Computed values

r2SCAN+rVV10 predicts that CsAuPSe2S (C2/m, no. 12) has a nearest neighbours (P–S) of 1.98 Å, a nearest neighbours (P–Se) of 2.24 Å, a nearest neighbours (Au–Se) of 2.41 Å and a nearest neighbours (Cs–S) of 3.56 Å. r2SCAN meta-GGA gives Zr5C4N (Immm, no. 71) a nearest neighbours (Zr–C) of 2.31 Å and a nearest neighbours (Zr–N) of 2.34 Å. r2SCAN+U predicts that Rb3NpF6 (P2_1/c, no. 14) has a nearest neighbours (Np–F) of 2.31 Å and a nearest neighbours (Rb–F) of 2.72 Å. r2SCAN meta-GGA gives Ti2Ge (I4/mcm, no. 140) a nearest neighbours (Ge–Ge) of 2.53 Å and a nearest neighbours (Ti–Ti) of 2.65 Å. r2SCAN+rVV10 gives AgGa2Br8 (C2/m, no. 12) a nearest neighbours (Ga–Br) of 2.28 Å and a nearest neighbours (Ag–Br) of 2.63 Å. r2SCAN+rVV10 gives C16H12N2NiO8S4 (P-1, no. 2) a nearest neighbours (Ni–S) of 2.15 Å. r2SCAN meta-GGA gives CdZnS2 (Cm, no. 8) a nearest neighbours (Zn–S) of 2.33 Å and a nearest neighbours (Cd–S) of 2.53 Å. r2SCAN meta-GGA gives NaH (Pm-3m) a nearest neighbours (Na–H) of 2.54 Å. r2SCAN meta-GGA predicts that BiInTaO6 (P42nm) has a nearest neighbours (Ta–O) of 1.94 Å, a nearest neighbours (In–O) of 2.13 Å and a nearest neighbours (Bi–O) of 2.20 Å. r2SCAN meta-GGA gives Cu2Cr3TaS8 (Pmna, no. 53) a nearest neighbours (Cu–S) of 2.24 Å, a nearest neighbours (Cr–S) of 2.39 Å and a nearest neighbours (Ta–S) of 2.44 Å. r2SCAN meta-GGA gives TaNiRhZn (I-4m2, no. 119) a nearest neighbours (Ni–Zn) of 2.66 Å, a nearest neighbours (Ta–Ni) of 2.66 Å and a nearest neighbours (Ta–Rh) of 2.66 Å. r2SCAN meta-GGA predicts that CaFeRuB2 (I-4m2, no. 119) has a nearest neighbours (Fe–B) of 2.05 Å, a nearest neighbours (Ru–B) of 2.05 Å and a nearest neighbours (Ca–Fe) of 3.15 Å. r2SCAN+U predicts that Cs2PbCo3F12 (P-1, no. 2) has a nearest neighbours (Co–F) of 1.85 Å, a nearest neighbours (Pb–F) of 2.38 Å and a nearest neighbours (Cs–F) of 3.00 Å. r2SCAN meta-GGA gives Ce4Fe3B6 (R-3m, no. 166) a nearest neighbours (B–B) of 1.75 Å, a nearest neighbours (Fe–B) of 2.15 Å, a nearest neighbours (Fe–Fe) of 2.50 Å and a nearest neighbours (Ce–B) of 2.72 Å. r2SCAN meta-GGA gives ZnGaAl (C2/m, no. 12) a nearest neighbours (Zn–Ga) of 2.62 Å, a nearest neighbours (Zn–Zn) of 2.62 Å and a nearest neighbours (Zn–Al) of 2.74 Å. r2SCAN+U+rVV10 gives CuMn2Cl6 (C2/m, no. 12) a nearest neighbours (Cu–Cl) of 2.25 Å and a nearest neighbours (Mn–Cl) of 2.46 Å.